1. gallium monotelluride (GaTe), 2D sheet, uniaxial strain of +6% in the sheet plane, transverse to the shortest primitive vector, no Poisson relaxation: WC electron affinity 4.34 eV
2. bismuth(III) iodide (BiI3), 2D sheet: PBE electron affinity 4.02 eV
3. ordered MoS0.5Se1.5, 2D sheet, biaxially strained in plane by +0.75%: PBEsol (remark: doubtful) electron affinity 3.82 eV
4. germanium(II) telluride (GeTe), 2D sheet: PBE electron affinity 3.38 eV
5. ordered In0.75Ga0.25Te0.5Se0.5, 2D sheet, uniaxial strain of +2% in the sheet plane, transverse to the shortest primitive vector, no Poisson relaxation: PBE+D3 electron affinity 4.34 eV
6. ordered W0.5Mo0.5Se2, 2D sheet, keeping the WMoS4 lattice: r2SCAN+rVV10 electron affinity 3.80 eV
7. TeMoO6, 2D sheet, biaxially strained in plane by +1.5%: PBEsol (remark: doubtful) electron affinity 7.63 eV
8. PbAsSe, 2D sheet: PBE+D3(BJ) electron affinity 4.80 eV
9. ZrSnSe4, 2D sheet: HSE06 electron affinity 6.05 eV
10. InSbSeTe2, 2D sheet: r²SCAN (remark: doubtful) electron affinity 5.20 eV
11. HfS2, sheet, +1.5% biaxial strain in its plane: PBE electron affinity 5.02 eV
12. ordered GaSe0.5S0.5, 2D sheet: PBE (remark: doubtful) electron affinity 3.99 eV
13. mercury dibromide (HgBr2), 2D sheet: HSE06@PBE electron affinity 4.53 eV
14. Mg2SnBr6, sheet, +1.5% biaxial strain in its plane: HSE06@PBE electron affinity 3.31 eV
15. gallium monosulfide (GaS), 2D sheet: PBEsol electron affinity 3.76 eV
16. antimony tritelluride (Sb2Te3), 2D sheet: PBE electron affinity 4.35 eV